DFT results

Task: estimate the PBE+U result for Sb substituting for Sn in stannite Cu2CdSnSe4 (I-42m) (1 in 4).
Answer: calculated HOMO-LUMO gap 0.000 eV

Task: estimate the DFT (LDA) result for an Au_Pd center (8-fold site) in Pd2 Sb2 Sr1 Zr1 (No. 160) (25% Au).
Answer: calculated HOMO-LUMO gap 0.000 eV

Q: What does DFT (LDA) give for Al1 Ga1 N1 P1 (No. 160)?
A: The calculated HOMO-LUMO gap is 0.000 eV.

Q: What does PBE+D3(BJ) give for a Te_P center (site 1 of 2) in ordered InP0.6Sb0.4 (No. 8) (1 in 9)?
A: The calculated HOMO-LUMO gap is 0.000 eV.